DFT results

the gas-phase ligand exchange SiF4 + SiH2Cl2 → SiClF3 + SiH2ClF was studied in ωB97X-D3(BJ), where its entropy change of the reaction at 298 K and 1 bar equals 17.4 J/(mol K) and its ΔZPE of reaction equals -0.4 kJ mol⁻¹.
Within ωB97X-D3(BJ), the gas-phase protolysis Ru(dmpd)2 + HCl → Ru(dmpd)Cl + Hdmpd (Hdmpd: 2,4-dimethyl-1,3-pentadiene, dmpd: 2,4-dimethylpentadienyl) is found to have an entropy change of the reaction at 298 K and 1 bar of 100.6 J/(mol K) and a ΔZPE of reaction of 4.3 kJ mol⁻¹.